{"compound": "cubic In2O3", "system": "Ga at the In position paired with C at the O position (GaIn–CO), charge +3, spin 1/2, on the In site with 6 O at a mean 2.19 Å, about C1 symmetry, nucleus: In with 5 O at 2.08 to 2.19 Å, 4.11 Å from the atom with the most spin", "method": "r2SCAN on HSE06 geometries", "remark": "probably depends on the cell's size; the isotropic part lacks core polarization", "Fermi contact hyperfine parameter a of ¹¹⁵In [MHz]": 555, "¹¹⁵In anisotropic HF coupling A_aniso (A∥ = A_iso + 2A_aniso) [MHz]": 7.96}